First-principles data

Compound; Space group; Theory; Remark; Result
monoclinic NiPt6Zn2 intermetallic; C2/m, #12; DFT (r2SCAN); -; "largest local moment 1.14 Bohr magnetons; saturation magnetization 0.00 T; unsigned degree of spin polarisation at E_F 0.00 %; energy of the lowest non-ferromagnetic order relative to the ferromagnetic state -10 meV per magnetic atom"
tetragonal NaHfTaV2Ge2O; P4/nmm, #129; DFT (r2SCAN); -; "largest local moment 0.90 Bohr magnetons; saturation magnetization 0.00 T; unsigned degree of spin polarisation at E_F 0.00 %; energy of the lowest non-ferromagnetic order relative to the ferromagnetic state -21 meV per magnetic atom"
tetragonal Cu7NiO8 (copper nickel oxide); P4/mmm, #123; r2SCAN+U; -; "largest local moment 1.64 Bohr magnetons; saturation magnetization 0.00 T; unsigned degree of spin polarisation at E_F 0.00 %; energy of the lowest non-ferromagnetic order relative to the ferromagnetic state -86 meV per magnetic atom"
monoclinic Y2CoMnO6 (yttrium cobalt manganese oxide); Cm, #8; hybrid DFT (HSE06); -; "largest local moment 3.23 Bohr magnetons; saturation magnetization 0.00 T"
hexagonal FeCo11 intermetallic; P-62m, #189; DFT (r2SCAN); -; "largest local moment 2.88 Bohr magnetons; saturation magnetization 1.98 T; unsigned degree of spin polarisation at E_F 67 %; energy of the lowest non-ferromagnetic order relative to the ferromagnetic state 86 meV per magnetic atom"
MoPt5Si; P4/mmm; DFT (r2SCAN); -; "largest local moment 1.18 Bohr magnetons; saturation magnetization 0.18 T; unsigned degree of spin polarisation at E_F 46 %; energy of the lowest non-ferromagnetic order relative to the ferromagnetic state 11 meV per magnetic atom"
orthorhombic AcGe (actinium germanide); Cmcm, #63; DFT (r2SCAN); -; "largest local moment 0.12 Bohr magnetons; saturation magnetization 0.00 T; unsigned degree of spin polarisation at E_F 0.00 %; energy of the lowest non-ferromagnetic order relative to the ferromagnetic state -14.5 meV per magnetic atom"
Li31GdPO8Cl15; P4mm; DFT (r2SCAN); the magnetic order is undecided; "largest local moment 6.84 Bohr magnetons; saturation magnetization 0.11 T; energy of the lowest non-ferromagnetic order relative to the ferromagnetic state 0.0 meV per magnetic atom"
Sc6CoTe2; P-62m; r2SCAN+rVV10; the magnetic order is undecided; "largest local moment 0.81 Bohr magnetons; saturation magnetization 0.10 T; unsigned degree of spin polarisation at E_F 11 %; energy of the lowest non-ferromagnetic order relative to the ferromagnetic state 1 meV per magnetic atom"
triclinic Ag7MgAl7TcF32; P1, #1; DFT (r2SCAN); the magnetic order is undecided; "largest local moment 3.40 Bohr magnetons; saturation magnetization 0.10 T; energy of the lowest non-ferromagnetic order relative to the ferromagnetic state 0.0 meV per magnetic atom"
hexagonal CaFe3Co2 intermetallic; P6/mmm, #191; DFT (r2SCAN); -; "largest local moment 2.91 Bohr magnetons; saturation magnetization 1.51 T; unsigned degree of spin polarisation at E_F 56 %; energy of the lowest non-ferromagnetic order relative to the ferromagnetic state 113 meV per magnetic atom"
Cu3Ru4O12; Im-3; r2SCAN+U; -; "largest local moment 1.22 Bohr magnetons; saturation magnetization 0.41 T; unsigned degree of spin polarisation at E_F 100 %"
triclinic Mn11NiP23N; P1, #1; DFT (r2SCAN); the magnetic order is undecided; "largest local moment 2.58 Bohr magnetons; saturation magnetization 0.10 T; unsigned degree of spin polarisation at E_F 2 %; energy of the lowest non-ferromagnetic order relative to the ferromagnetic state -37 meV per magnetic atom"
rhombohedral Ba2La2Bi3 intermetallic; R-3m, #166; r2SCAN+rVV10; the magnetic order is undecided; "largest local moment 0.06 Bohr magnetons; saturation magnetization 0.04 T"
cubic Ba4Cu3ScO9 (barium copper scandium oxide); Pm-3n, #223; r2SCAN+U; -; "largest local moment 0.31 Bohr magnetons; saturation magnetization 0.01 T; unsigned degree of spin polarisation at E_F 3 %; energy of the lowest non-ferromagnetic order relative to the ferromagnetic state -7 meV per magnetic atom"
tetragonal Ni14IrZn5N4 (nickel iridium zinc nitride); P4/m, #83; DFT (r2SCAN); the magnetic order is undecided; "largest local moment 0.60 Bohr magnetons; saturation magnetization 0.15 T; unsigned degree of spin polarisation at E_F 4 %; energy of the lowest non-ferromagnetic order relative to the ferromagnetic state 1 meV per magnetic atom"
ScTiSi; P4/nmm; DFT (r2SCAN); the magnetic order is undecided; "largest local moment 0.61 Bohr magnetons; saturation magnetization 0.11 T; unsigned degree of spin polarisation at E_F 39 %; energy of the lowest non-ferromagnetic order relative to the ferromagnetic state 0.8 meV per magnetic atom"
orthorhombic YThCo10 intermetallic; Cmmm, #65; DFT (r2SCAN); -; "largest local moment 1.86 Bohr magnetons; saturation magnetization 1.04 T; unsigned degree of spin polarisation at E_F 65 %; energy of the lowest non-ferromagnetic order relative to the ferromagnetic state 132 meV per magnetic atom"
cubic PaPt intermetallic; Pm-3m, #221; DFT (r2SCAN); -; "largest local moment 0.56 Bohr magnetons; saturation magnetization 0.20 T; unsigned degree of spin polarisation at E_F 8 %; energy of the lowest non-ferromagnetic order relative to the ferromagnetic state 7 meV per magnetic atom"
TiNi14Al; P4/mmm; DFT (r2SCAN); -; "largest local moment 0.91 Bohr magnetons; saturation magnetization 0.45 T; unsigned degree of spin polarisation at E_F 67 %; energy of the lowest non-ferromagnetic order relative to the ferromagnetic state 46 meV per magnetic atom"
trigonal Gd3O4 (gadolinium oxide); P-3m1, #164; DFT (r2SCAN); -; "largest local moment 6.87 Bohr magnetons; saturation magnetization 0.00 T; energy of the lowest non-ferromagnetic order relative to the ferromagnetic state -14 meV per magnetic atom"
trigonal KNa11Rh6F36 (potassium sodium rhodium fluoride); P321, #150; hybrid DFT (HSE06); the magnetic order is undecided; "largest local moment 0.61 Bohr magnetons; saturation magnetization 0.00 T; energy of the lowest non-ferromagnetic order relative to the ferromagnetic state -1 meV per magnetic atom"
cubic Mn2Au3 intermetallic; P4132, #213; DFT (r2SCAN); -; "largest local moment 3.96 Bohr magnetons; saturation magnetization 0.00 T; unsigned degree of spin polarisation at E_F 0.00 %; energy of the lowest non-ferromagnetic order relative to the ferromagnetic state -293 meV per magnetic atom"
rhombohedral MgNi4O8 (magnesium nickel oxide); R-3m, #166; r2SCAN+U+rVV10; -; "largest local moment 1.70 Bohr magnetons; saturation magnetization 0.00 T; energy of the lowest non-ferromagnetic order relative to the ferromagnetic state -5 meV per magnetic atom"